r2SCAN ΔSCF on r2SCAN+rVV10 geometries run on OH-terminated m-ZrO2(-111) (4.5 bridging OH nm⁻²), N atom (bonded to H, C and Si, and to Zr of the surface) of intact adsorbed SiH2(NHtBu)2, θ = 0.75 nm⁻² (remark: not checked against measurements; a bond of the surface opens) finished: core-level N 1s binding-energy shift (relative to N bonded to H, C and Si in gaseous SiH2(NHtBu)2) = -0.55 eV, initial-state part of the N 1s shift (relative to N bonded to H, C and Si in gaseous SiH2(NHtBu)2) = 0.92 eV, final-state (screening) part of the N 1s shift (relative to N bonded to H, C and Si in gaseous SiH2(NHtBu)2) = -1.47 eV
r²SCAN run on F-decorated V_O near the interface of SiO2 on the polar faces of 4H-polytype SiC, 5.0 Å inside the amorphous SiO2 layer from interface 1, which it forms with the Si face ((0001)) of 4H-SiC (remark: one site in one model; shallow levels aren't counted) finished: q(E_F = E_VBM), 4H-SiC = 1 e, stable charge state for E_F at the 4H-SiC conduction band minimum = 0.00 e